Within TPSS, magnesite (MgCO3) in R-3c, No. 167 is found to have a computed band-gap energy of 5.28 eV.